With MACE-MPA-0 (machine-learned potential), we obtain for MnCo (Pm-3m) (+4.5% uniaxial strain along [001]) a strain energy per atom of 11.13 meV per atom and a σ (uniaxial, tension positive) of 6.146 GPa. Calculations on W$_2$Fe$_6$SiGe$_3$ (No. 107) (biaxially strained by -2.4% in the (001) plane) with PET-OMAD-S (machine-learned potential) yield a strain energy per atom of 16.44 meV per atom and an average in-plane stress (tensile positive) of -9.668 GPa. Calculations on CsNa2Bi (R-3m) with r2SCAN yield a Θ$_D$ (elastic) of 138.2 K. With LDA, we obtain for BaCuSO (Pmmm) a DOS within ~0.2 eV of E$_F$ of 0.421 states/eV per atom and an avg. Fermi velocity v$_F$ of 4.289 10⁵ m/s. Calculations on intermetallic LuRuZn$_4$ (No. 216) with HSE06 yield a lowest Γ-point phonon frequency excluding acoustic modes (imaginary reported as negative) of 94.99 1/cm. Calculations on intermetallic MgPtAu$_6$ (No. 139) with MACE-MPA-0 (machine-learned potential) yield a C$_{44}$ of 34.85 GPa, a polycrystalline Poisson's ratio ν (Hill average) of 0.398, a longitudinal sound velocity v$_l$ (polycrystalline) of 3.188 km/s, a polycrystalline transverse sound velocity of 1.314 km/s and a Θ$_D$ (elastic) of 170.2 K. Calculations on Ag$_2$SnGeTe$_4$ (No. 42) with PBEsol yield a bulk modulus B of 35 GPa. With HSE06, we obtain for AuNi$_2$IO$_6$ (No. 146) a total magnetic moment per atom of 0.40 μ_B/atom. With PBEsol, we obtain for intermetallic WPd$_2$Au (No. 166) a bulk modulus B of 218 GPa. Calculations on AgSbSe (Pnma) (-1.6% uniaxial strain along [001]) with B3LYP (remark: doubtful: the run may have ended in a false, metastable or unconverged electronic or spin state) yield a calculated band gap of 0.26 eV. With HSE06, we obtain for ScAl6GaN8 (P3m1) a m$_e$* of 1.08 m_0. With LDA, we obtain for CoSb$_3$Se$_3$S$_5$ (No. 8) a DOS within ~0.4 eV of E$_F$ of 0.472 states/eV per atom. Calculations on intermetallic MoRuCo$_2$ (No. 139) with MVS yield a calculated band gap of 0.00 eV. Calculations on intermetallic RuRhCo (No. 156) with PET-OMat-S (machine-learned potential) yield a V/N of 13.1 Å3/atom. Calculations on CsSrCO$_3$F (No. 187) (biaxially strained by -1% in the (11-20) plane) with GLLB-SC yield a calculated minimum direct band gap of 8.827 eV. Calculations on ordered NbS0.5Se0.5Te (P3m1, trigonal) with revTPSS yield a DOS within ~0.2 eV of E$_F$ of 0.913 states/eV per atom.